{"compound": "clean Ru(0001) vs. SiOCH modelled as methylated a-SiO2 with 2.8 Si-CH3/nm² and 1.4 OH/nm²", "system": "initial uptake of bis(2,4-dimethylpentadienyl)ruthenium after the inhibitor aniline (100 Pa; a layer with a one-molecule gap in each cell wherever it stays), precursor supplied at 10 Pa", "method": "transition-state theory on optB88-vdW//r2SCAN+rVV10 (no better than guessing on published processes)", "remark": "r2SCAN+rVV10 missed its lab check on sticking probabilities; first steps on ideal surfaces, not a film's selectivity; one patch of a glass that a learned potential made; the slab may have a lower form; this approach missed its lab check on selectivity; uptake on Ru(0001) may be too high; uptake on SiOCH is rough", "log10 of the uptake rate on Ru(0001) over that on SiOCH (150 °C)": 7.7, "log10 of the uptake rate on Ru(0001) over that on SiOCH (250 °C)": 7.0, "log10 of the uptake rate on Ru(0001) over that on SiOCH (350 °C)": 6.6}